DFT results

Compound  Space group  Case  Theory  Remark  Calculated electronic band gap [eV]  measured
CsKSb<sub>2</sub>SSe<sub>3</sub>  P1  -  DFT-r2SCAN  -  1.8  -
magnesium boron nitride  P4/mmm  -3% biaxial strain in the (001) plane, other dimensions held  DFT-PBEsol  -  0.4  -
SrMgRh<sub>2</sub>Ge<sub>2</sub>  P-3m1  -  DFT-HSE06  -  0.0  -
Lu3TeS2  P-3m1  -  DFT-PBEsol  -  0.0  -
TaMo<sub>5</sub>  P4/mmm  -  rSCAN  -  0.0  -
SnPbSi  P-3m1  -  HSEsol+SOC  -  0.0  -
Sn6SSe4Te  P3m1  on the lattice of Ge6SSe4Te  DFT-HSE06  -  0.0  -
TaNb<sub>2</sub>Hg<sub>6</sub>In<sub>3</sub>  Cmmm  -  DFT-HSE06  -  0.0  -
Al<sub>2</sub>STe<sub>2</sub>  Imm2  -  DFT-HSE06  -  3.2  -
ZrMo<sub>2</sub>SiC<sub>4</sub>  P3m1  -  DFT-HSE06  -  0.0  -
Ge3S2Se  Immm  -  DFT-PBEsol  -  0.0  -
InAl<sub>2</sub>PAs<sub>2</sub>  Imm2  at 4 GPa  DFT-HSE06  -  2.1  -
trigonal Br6 Na2 Th1  P3̄1m, no. 162  -  DD-RSH-CAM  -  7.0  -
ferroelectric lithium niobate  R3c  -0.5% biaxial strain in the (0001) plane  r2SCAN+rVV10  -  4.0  unstrained LiNbO3 (R3c): optical gap 3.68 eV (direct, stoichiometric composition)
ordered Cd<sub>0.2</sub>Zn<sub>0.8</sub>O  R3m  -  DFT-HSE06  -  1.7  -
Li<sub>3</sub>Ti<sub>3</sub>Ir<sub>3</sub>SnSi<sub>2</sub>  Imm2  -  DSH  -  1.8  -
CaPr<sub>2</sub>S<sub>3</sub>  P-3m1  on the lattice of CaLu2S3  HSE03  -  0.0  -
Mo<sub>2</sub>Ru<sub>3</sub>Ag<sub>3</sub>  Amm2  -  MVS  -  0.0  -
beryllium sulfide  P-3m1  on the lattice of BeSe  HSE06+D3(BJ)  -  4.6  unstrained BeS (F-43m): band gap 5.5 eV
TiPt<sub>2</sub>Se<sub>6</sub>  P-3m1  at 4 GPa  HISS  -  0.0  -
TiRhCu<sub>2</sub>  P4/mmm  -  DFT-HSE06  -  0.0  -
scandium monotelluride  P4/nmm  -  DFT (LDA)  -  0.0  -
Mn<sub>2</sub>CoIn  F-43m  -  optB88-vdW  not the ground state  0.0  -
Zn<sub>5</sub>SSe<sub>3</sub>Te  R3m  -  DFT-HSE06  -  0.0  -
Mg₃CdSSeTe₂  Cm  at 2 GPa  HSEsol  -  2.3  -
InGeTe<sub>2</sub>  R-3m  +1% uniaxial strain along [1-100]  DFT-HSE06  -  0.0  -
GeSi5  I-4m2  -  GLLB-SC  -  1.0  -
BaCd<sub>2</sub>N<sub>2</sub>  P-3m1  -  BEEF-vdW  -  0.0  -
B20 cobalt monosilicide  -  -  HISS  -  0.0  -
SrCo<sub>2</sub>In<sub>2</sub>  I4/mmm  -  r2SCAN-L  -  0.0  -
CuSc2AsS2  I-4m2  -  N12  -  0.9  -
BaMgF<sub>2</sub>  R-3m  -  DFT-HSE06  -  0.0  -